DFT results

PbGeSe3 (P2/m) by rev-vdW-DF2 (remark: doubtful: the cell and its end members may not have kept one structure) → energy of mixing from Ge2Se3 and Pb2Se3 in the R-3m structure 57.55 meV/atom
CoPt3Ni2Al5Cd (C2/m), close pair by r2SCAN+rVV10 (remark: not the ground state) → density of states within about 0.4 eV of the Fermi level 0.323 states/eV per atom, spin polarisation near the Fermi level -4.79 %, net spin moment of the cell 3.299 μB, largest spin moment on one atom 1.569 μB
Ga3Al2P3Sb2 (Cm), As incorporated on the P sublattice (site 2 of 2), 1 in 9 by PET-OMat-S (machine-learned potential) → substitution energy 0.16 eV
Hf3Mn8Al (P3m1), neutral Hf vacancy (next to 4 Hf and 12 Mn), 36-atom cell, from the pure elements by r²SCAN (remark: doubtful: the cells may be in different spin or electronic states, so their differences needn't come from the stated change) → defect formation energy 1.94 eV
BaLaAl2Ge2 (P-3m1), Ni incorporated on the Al sublattice, 1 in 8 by vdW-DF3-opt1 → density of states within about 0.4 eV of the Fermi level 0.488 states/eV per atom
Y3AlO (Pm-3m), neutral Al on the Y site, 40-atom cell, from the pure elements by MACE-MPA-0 (machine-learned potential) → defect formation energy 1.48 eV
Ca2SCl2 (R-3m) by HSE06+D3(BJ) → bulk modulus 30 GPa
TaPt2S2Se4 (P3m1), neutral Se-site vacancy (site 1 of 4), 36-atom cell by r2SCAN+rVV10 → density of states within about 0.4 eV of the Fermi level 0.327 states/eV per atom
Sr2PdNiAs4 (Amm2) by GGA-PBEsol (remark: without LO-TO splitting) → top optical phonon 231 cm⁻¹
(001) Ir2CoGe4 surface (C2/m), 11.1 Å film by r2SCAN+rVV10 → work function 4.79 eV
(100) BaCrO4 surface (Cmcm), 7.7 Å film by LDA+U → electron affinity 4.15 eV
Hf3TaSiGe (Aem2) by HSE06 → volume 18.2 Å³ per atom
Cu2GeTe3 (Imm2), Cd incorporated on the Cu sublattice, 10% Cd by GGA-PBEsol → density of states within about 0.4 eV of the Fermi level 0.237 states/eV per atom
RuNi4 (I4/m) by PET-OMat-S (machine-learned potential) → elastic constant C44 140.6 GPa, Poisson's ratio (Hill average) 0.287, longitudinal speed of sound in a polycrystal 5.794 km/s, transverse speed of sound in a polycrystal 3.166 km/s, elastic Debye temperature 467.9 K
BaCo2P2O8 (R-3), neutral P-on-Co antisite, 52-atom cell, from the pure elements by GAM (remark: doubtful: it includes the strain energy of another functional's geometry) → defect formation energy 1.74 eV
1T-SiTe2, Ru incorporated on the Si sublattice, 1 in 9 by HSE06 (remark: doubtful: it includes the strain energy of another functional's geometry) → substitution energy -1.57 eV